First-principles data

* hydroxylated monoclinic HfO2(-111) with 2.3 terminal and 2.3 bridging OH/nm², reaction O-H* + Sb(NMe2)3 → O-Sb(NMe2)2* + HNMe2 (first ligand exchange), in-plane supercell area 1.31 nm²: r2SCAN+rVV10 length of the new Sb-O bond in the product 1.97 Å
* Ga vacancy near the interface of a SiO2 layer on a GaN(1-100) substrate, d = 6.3 Å from interface 1 into GaN, NN: 4 N: HSE (remark: one site in one model) net spin moment (charge state 0) 3 μB, shortest distance across the vacancy, N-N (charge state 0) 3.42 Å, largest Hirshfeld spin of one atom, on N (charge state 0) 0.64 μB
* wurtzite ZnO [P63mc], As on O's site, net spin 0 μB at charge +5 and 1 μB at charge +4, in a metastable form at charge +5: r²SCAN (remark: it has rearranged away from the named sites; one charge is never the lowest (negative U); the same atoms are lower as another defect; an unsure charge correction; one vibration describes it poorly; from an extrapolated curve; such barriers missed their lab check, and real ones can be far lower) classical capture barrier from the configuration-coordinate curves (electron capture at charge +5) 0.08 eV, Marcus capture barrier (electron capture at charge +5) 0.03 eV, classical capture barrier from the configuration-coordinate curves (hole capture at charge +4) 0.97 eV, Marcus capture barrier (hole capture at charge +4) 0.40 eV
* bare Ag(111) surface, ordered monolayer of the carboxylic acid C8H8O2 (R-COOH → RCOO* + ½ H2, R = benzyl), molecules packed at 3.97 per nm², 2 to a cell: r2SCAN+rVV10 on rev-vdW-DF2 geometries (remark: not checked against measurements) reaction energy per molecule (from the uncoated surface and the gas, negative if favourable) -0.91 eV, work function of the uncoated surface 4.53 eV
* gaseous W(CH3)Br4: ωB97M-V//ωB97X-D3(BJ) ground-state spin multiplicity 2
* InF3(01-12) facet, ligand transfer F* + B(CH3)3 → CH3* + BF(CH3)2, which hands CH3 to a top In atom (originally bonded to 6 F), 1.17 nm² slab cell: ωB97M-V//r2SCAN+rVV10 (remark: not checked against measurements) adsorption energy before reaction (negative if bound) -0.33 eV, reaction energy (from the separated reactants to the separated products) 0.00 eV, reaction energy (from the separated reactants to the adsorbed products, before desorption) -0.74 eV, desorption energy of the gaseous product 0.74 eV
* zinc-blende GaAs [F-43m], O on As's site next to Si on Ga's site, charge +1, spin 1/2, about C1 symmetry, nucleus: As with 4 Ga at 2.44 to 2.46 Å, 2.46 Å from the atom with the most spin: DD-PBE0 on HSE06 geometries (remark: this charge is never the stable one) quadrupole coupling eQVzz/h of ⁷⁵As -18.3 MHz, net spin on the atom (in its Voronoi cell) 0.053 electrons
* zinc-blende Si0.5Ge0.5 [F-43m], Ga_Si-V_Ge complex, ordered alloy, total magnetic moment 0 μB for q = +1 and 1 μB for q = 0: HISS (remark: the same atoms are lower as another defect; this method missed its lab check) transition level above valence band (+1/0) 0.18 eV, transition level below conduction band (+1/0) 1.17 eV
* α-cristobalite SiO2(101) surface with 4.9 single silanol groups per nm², band of the antisymmetric Ti-Cl stretch of Cl bonded to Ti (mixed with the bend of OH bonded to Hf and Ti; skeletal bend at Ti bonded to three Cl and two O; the lower in wavenumber of 2 such; one mode per cell) at the reacting site after the step Hf-O-H* + TiCl4 → Hf-O-TiCl3* + HCl (earlier: HfCl4 binds at O-H and loses Cl as HCl, then H2O replaces the grafted group's Cl with OH, releasing HCl (three times)), 1.6 nm² per periodic cell: rev-vdW-DF2 (remark: such values missed their lab check in r2SCAN+rVV10; the product may have lower forms) harmonic wavenumber 439 cm-1
* amorphous 2:1:3 indium-gallium-zinc oxide, O atom (neighbours Ga at 1.86 Å (which has 4 O), Zn at 2.00 Å (4 O), In at 2.17 Å (6 O), In at 2.57 Å (4 O); 3.58 Å from the defect) at an O vacancy holding one H (charge -1; as H on metal; the missing O was bonded to 1 In and 2 Zn; nearest metals Zn at 1.2 Å, In at 1.8 Å, Zn at 2.0 Å, Zn at 3.2 Å and Zn at 3.3 Å): LAK ΔSCF on r2SCAN geometries (remark: not checked against measurements; a learned potential made the glass; it may ionize in a larger cell; metals trap two of the electrons, and in HSE06 such forms are almost never as stable as charge +1; without the cell's charged background, about 0.2 eV higher per unit of positive charge) core-level O 1s binding-energy shift (relative to its element's mean in the defect-free film) -0.03 eV
* non-crystalline Ga-Zn oxide of metal composition Ga:Zn = 1:2, O atom (bonded to 1 Ga and 3 Zn; 3.20 Å from the defect) at an O vacancy (charge 0; the missing O was bonded to 1 Ga and 3 Zn; nearest metals Zn at 1.4 Å, Ga at 1.7 Å, Zn at 1.9 Å, Zn at 2.4 Å and Zn at 3.4 Å): r²SCAN (remark: not checked against measurements; a learned potential made the glass; with the core hole its sign may differ) initial-state O 1s binding-energy shift (relative to its element's mean in the defect-free film) 0.04 eV, initial-state O 1s binding-energy shift (relative to the same atom without the defect) -0.21 eV
* bare tetragonal SrTiO3(001), SrO-ended, ordered monolayer of C6H6O (R-OH → RO* + H*, R = phenyl, H* on a surface anion): r2SCAN+rVV10 on rev-vdW-DF2 geometries (remark: this kind of calculation missed its lab check) packing density with the lowest energy per molecule (out of 2.2, 3.3 and 4.95) 2.20 molecules/nm²
* wurtzite AlN [P63mc], O on N's site next to O on N's site, charge +1, spin 1/2, about Cs symmetry, nucleus: Al with 4 N at 1.88 to 1.90 Å, 5.3 Å from the atom with the most spin: r2SCAN on HSE06 geometries (remark: this charge is never the stable one) quadrupole coupling eQVzz/h of ²⁷Al -1.59 MHz, net spin on the atom (in its Voronoi cell) 0.014 electrons
* reaction IrCp(CO)* → Ir(Cp)* + CO* on Ir(211): harmonic transition-state theory on rev-vdW-DF2 (remark: this method missed its lab check on barriers; an adsorbate's ring lies on the surface, and has nearly left its metal) log10 of the forward rate constant in s⁻¹ (200 °C) 7.0, log10 of the forward rate constant in s⁻¹ (300 °C) 8.1, log10 of the forward rate constant in s⁻¹ (400 °C) 8.8
* first transition state in the aqueous cleavage of the Si-As bond of SiH2(OH)-AsH2 (a cluster model of arsenic-doped silicon) by acid hydrolysis with H3O⁺, 3 further explicit waters, etchant at 1 mol/L, associative path; at this point: 2 H transfers: B3LYP-D4/C-PCM Si-As distance (bond to the leaving group) 2.388 Å, magnitude of the imaginary frequency 825 cm-1
* the product complex of the gas-phase ligand exchange MoCp2Cl2 + Si2H6 → MoHCp2Cl + SiH3SiH2Cl, singlet: PW6B95-D3(BJ)//ωB97X-D3(BJ) (remark: not checked against measurements) enthalpy at 298 K relative to the separated reactants -68.3 kJ/mol
* VN [P-6m2], Mo migration by the vacancy mechanism, on V's site, paired with a vacancy of V: r²SCAN Bader charge of Mo (at the transition state) 1.44 e, magnetic moment of Mo (at the transition state) 0.2 μB, relaxation volume (at the transition state) 4.8 Å³, shortest Mo-N distance (at the transition state) 1.88 Å
* cleavage of CO2* into CO* and O* on CoAl(110) with Al/Co termination and 6.6 preadsorbed CO per nm², slab cell with a surface area of 0.91 nm²: optB88-vdW//rev-vdW-DF2 (remark: not checked against measurements; the layer rearranges into a higher form than its reference, and a lower one may exist) reaction energy (each species adsorbed separately) -1.43 eV
* interstitial H in amorphous In-Ge oxide (In:Ge = 5:1), 155-atom sample no. 6: DD-PBE0 + transition-state theory with r2SCAN prefactors (remark: a learned potential made the glass; the activation energy is too high, to judge by measurements on In-Ga-Zn oxides) log10 of the defect's diffusivity in cm²/s (charge +1, at 100 °C) -15.9, log10 of the defect's diffusivity in cm²/s (charge +1, at 200 °C) -12.8, log10 of the defect's diffusivity in cm²/s (charge +1, at 300 °C) -10.9, log10 of the defect's diffusivity in cm²/s (charge +1, at 400 °C) -9.7
* *RhCl(PF3)2 → *Rh(PF3)2 + *Cl on Rh(111) predosed with oxygen to 5.1 atoms nm⁻², slab cell with a surface area of 1.57 nm²: rev-vdW-DF2 (remark: the barrier may be too high, as the path starts above the reactants' lowest state) Rh-Cl distance in the transition state (breaking bond) 2.92 Å, magnitude of the transition state's imaginary frequency (rigid slab) 48 cm-1, net Bader charge on the adsorbate in the transition state -0.14 e, zero-point correction to the forward barrier -0.02 eV
* the reaction Sc(N(CH3)2)* → Sc(CH3NCH2)* + H* on Sc/Si-terminated ScSi(010) (axes c < a < b): optB88-vdW//rev-vdW-DF2 (remark: this method puts whole depositions too far uphill) reaction energy (each species adsorbed separately) -0.48 eV
* amorphous Ga-Zn oxide (Ga:Zn = 1:5), O atom (bonded to 4 Zn; 3.12 Å from the defect) at interstitial H (charge -1; as a hydroxyl; nearest metals Zn at 2.5 Å, Zn at 2.6 Å, Zn at 2.7 Å, Zn at 2.8 Å and Zn at 2.9 Å): r²SCAN (remark: not checked against measurements; a learned potential made the glass; metals trap two of the electrons, and in HSE06 such forms are almost never as stable as charge +1; includes a lasting rearrangement of the glass; without the cell's charged background, about 0.2 eV higher per unit of positive charge; with the core hole its sign may differ) initial-state O 1s binding-energy shift (relative to its element's mean in the defect-free film) -0.31 eV, initial-state O 1s binding-energy shift (relative to the same atom without the defect) -0.02 eV
* gas-phase reaction Ti(C5Me5)(OMe)3 → Ti(OMe)3 + C5Me5: a collision-limit estimate on PBE0-D3(BJ) (remark: not checked against measurements) log10 of an upper bound on the high-pressure rate constant in s⁻¹ (200 °C) -8.9, log10 of an upper bound on the high-pressure rate constant in s⁻¹ (300 °C) -3.7, log10 of an upper bound on the high-pressure rate constant in s⁻¹ (400 °C) -0.1
* gas-phase dissociative ionization e⁻ + Cr(CO)4(CNMe) → Cr(CO)3(CNMe)⁺ + CO + 2 e⁻, CNMe: methyl isocyanide: PBE0-D3(BJ)//ωB97X-D3(BJ) (remark: a ground state's spin is unsure) thermochemical threshold energy at 0 K 7.84 eV
* rutile TiO2 [P42/mnm], Pt on Ti's site, charge +2, spin 1, about C1 symmetry, nucleus: O with 3 Ti at 1.92 to 1.99 Å, 2.77 Å from the atom with the most spin, mean of 2 alike: HSE (remark: the sign means little, as η is near 1) quadrupole coupling eQVzz/h of ¹⁷O 1.45 MHz, field-gradient asymmetry η 0.95
* amorphous 2:1:1 indium-gallium-zinc oxide, O atom (bonded to 2 In and 1 Zn; to 3 In and 1 Zn without the defect; 2.10 Å from the defect) at interstitial H (charge -1; as a hydroxyl; nearest metals Zn at 2.6 Å, In at 2.7 Å, In at 3.0 Å, In at 3.1 Å and In at 3.1 Å): LAK on r2SCAN geometries (remark: such values missed their lab check; a learned potential made the glass; metals trap two of the electrons, and in HSE06 such forms are almost never as stable as charge +1; includes a lasting rearrangement of the glass) quadrupole coupling C_Q of ¹⁷O 2.68 MHz
* hydrolytic cleavage of the Si–O bond in aqueous Si(OH)3-OH, associative path, 1 extra explicit water, pure water: r2SCAN-D4/SMD//B3LYP-D4 (remark: this method missed its lab check) Gibbs energy barrier at 25 °C (largest rise from the reactants or any minimum reached first) 93.2 kJ/mol, log10 of the Eyring rate per bond in s⁻¹ (25 °C, in pure water) -3.5
* wurtzite GaN, P_N-Ga_i complex, spin magnetic moments of 0 and 1 μB in charge states +3 and +2, respectively, metastable in charge state +2: HISS (remark: one charge is never the lowest (negative U); from an extrapolated curve; such barriers missed their lab check, and real ones can be far lower) classical capture barrier from the configuration-coordinate curves (electron capture at charge +3) 0.23 eV
* O vacancy near the SiO2 interface on the polar faces of 4H-SiC (model 3), 2.3 Å deep in a-SiO2 on C-face 4H-SiC (000-1), interface 2, 2 Si neighbours: HSE (remark: one site in one model; one charge is only metastable; this method missed its lab check) transition level above valence band of amorphous SiO2 (+1/0) 1.87 eV, transition level below conduction band of amorphous SiO2 (+1/0) 5.61 eV
* Al(CH3)2Cl2(ads) → Al(CH3)Cl2(ads) + CH3(ads) on η2-phase CuAl(001), Al/Cu-terminated, Miller indices referred to axes b < c < a: harmonic transition-state theory on r2SCAN+rVV10//rev-vdW-DF2 (remark: the same calculation in rev-vdW-DF2 missed its lab check on barriers) log10 of the forward rate constant in s⁻¹ (200 °C) 7.7, log10 of the forward rate constant in s⁻¹ (300 °C) 8.3, log10 of the forward rate constant in s⁻¹ (400 °C) 8.7, log10 of the backward rate constant in s⁻¹ (300 °C, per site at unit coverages) 3.5
* monoclinic ZrO2, C_O-Ge_Zr complex, charge +1, spin 1/2, on the O site with 4 Zr at a mean 2.21 Å, about C1 symmetry, nucleus: Zr with 7 O at 2.02 to 2.33 Å, 3.24 Å from the atom with the most spin: r2SCAN on HSE06 geometries (remark: this charge is never the stable one) quadrupole coupling eQVzz/h of ⁹¹Zr -37.8 MHz, net spin on the atom (in its Voronoi cell) 0.011 electrons
* bilayer of boron phosphide on MoSSe (Se-Mo-S from the bottom) midway between AbA Ba and AbA Cb stacking, atomic planes listed from the bottom, A/B/C for anions, layers strained to share one in-plane unit cell: rev-vdW-DF2 (remark: not checked against measurements) electrostatic potential step (vacuum above minus below) -527.0 mV